| Formula | Symmetry | Functional | Result |
|---|---|---|---|
| CrNaRb2Cl6 | Fm-3m, #225 | r2SCAN+U+rVV10 | conduction-band effective mass 1.80 m₀ |
| Mg2Pd8P | P4/mmm | DFT (r2SCAN) | first-neighbor distance r(Pd–P) 2.41 angstrom; first-neighbor distance r(Mg–Pd) 2.77 angstrom; shortest Pd–Pd distance 2.77 angstrom |
| PtPdNb | Imm2, #44 | DFT (r2SCAN) | mean atoms-in-molecules (AIM) basin volume for Nb 12.9 Å³; mean atoms-in-molecules (AIM) basin volume for Pd 15.8 Å³; mean atoms-in-molecules (AIM) basin volume for Pt 18.4 Å³ |
| V2MgK2O7 | P42/mnm, #136 | DFT (r2SCAN) | magnitude of CQ(V) 4.41 MHz; highest V NQR frequency 0.928 MHz |